[HSE06] GaN, interstitial O atom, defect charge of -2: separation between the oxygen atom and each of its 3 nearest gallium atoms = 1.88 Å, stretching force constant between oxygen and each of its 3 nearest gallium atoms = 9.4 eV/Å², separation between the oxygen atom and each of its 3 nearest nitrogen atoms = 2.36 Å, stretching force constant between oxygen and each of its 3 nearest nitrogen atoms = 8.2 eV/Å², interatomic distance r between O and its 4th–6th closest N atoms = 2.49 Å, O–N stretching force constant for the 4th to 6th nearest N atoms = 6.3 eV/Å²
[r²SCAN] GaP, interstitial O atom, defect charge of -2: separation between the oxygen atom and each of its 4 nearest gallium atoms = 2.04 Å, stretching force constant between oxygen and each of its 4 nearest gallium atoms = 2.7 eV/Å², separation between the oxygen atom and each of its 6 nearest phosphorus atoms = 2.87 Å, stretching force constant between oxygen and each of its 6 nearest phosphorus atoms = 2.9 eV/Å²
[HSE06] beta-Ga2O3 in C2/m, fourfold O site: distance between O and its nearest Ga neighbour = 1.87 Å, spring constant for stretching between oxygen and the closest gallium atom = 9.9 eV/Å², 2nd shortest O-Ga interatomic distance around O = 2.01 Å, O–Ga stretching force constant for the 2nd nearest Ga atom = 3.1 eV/Å², 3rd to 4th shortest O–Ga interatomic distance = 2.08 Å, O–Ga stretching force constant for the 3rd to 4th nearest Ga atoms = 0.8 eV/Å²